With r2SCAN on r2SCAN+rVV10 geometries, we obtain for a surface Hf atom (bonded to 5 O and N, and to O of the adsorbate; 1.2 Å below the adsorbate-free surface's top heavy atom; one of 2 alike) beside reacted HCOOH (split into CHO2 (on Hf) and H (on N)) on aminated m-HfO2(001) (3.8 μ-NH2 nm⁻², 3.8 μ-OH nm⁻²) (adsorption density 0.95 nm⁻²) (remark: the surface is metastable, as it has a lower form; other products may be lower) a Bader effective charge of hafnium in the ground state of 2.62 e, a q_Bader(Hf) with the core hole (hole charge included) of 2.76 e and a CLS_max − CLS_min for Hf 4f7/2 over like atoms (initial state) of 0.20 eV.
With r2SCAN, we obtain for the Y_Zr–Al_Zr center in HfZrO4 in #7 (ferroelectric orthorhombic phase with alternating (001) planes of Hf and Zr, q = 0) a QTAIM charge of a single Hf atom 5.3 Å away from the defect centre of 2.65 e and a QTAIM charge of a single Zr atom 5.4 Å away from the defect centre of 2.67 e.
Calculations on a Hf atom (bonded to 4 O, and to Ru of the surface) of intact adsorbed Hf(OEt)4 on pristine Ru(0001) (adsorption density 0.63 nm⁻²) with r2SCAN on r2SCAN+rVV10 geometries yield a Bader effective charge of hafnium in the ground state of 2.31 e, a q_Bader(Hf) with the core hole (hole charge included) of 2.16 e and a gain in QTAIM electron population of the adsorbate due to the core hole (exaggerates the charge transfer) of 0.96.
With r2SCAN+rVV10, we obtain for single Hf atom on freestanding monolayer 1H-MoTe2 with an O_Te substitutional defect in the upper face (adsorption site on approach from below) (remark: the atom pulls one of the sheet's from its place) an atoms-in-molecules (AIM) charge on Hf of 0.91 e, a Hirshfeld magnetic moment of Hf of 1.91 μ_B, a net magnetic moment (spin) of 4 μ_B and a closest Hf–Te distance of 2.77 angstrom.
Calculations on a Hf_Mo center in MoC in #187 with r2SCAN yield a partial charge on hafnium from Bader analysis of 1.87 e, a local magnetic moment on Hf of 0 μ_B, a relaxation volume of 4.6 Å³, a nearest Hf–C separation of 2.27 angstrom and a nearest Hf–Mo separation of 2.83 angstrom.
Calculations on the O_i–Hf_Ga center in β-Ga2O3 in #12 (charge -1, on the Ga site with 6 O at 1.94 to 2.07 Å, atom: Hf with 7 O at 2.04 to 2.31 Å, part of the defect) with r2SCAN yield a ground-state partial charge on hafnium from Bader analysis of 2.59 e.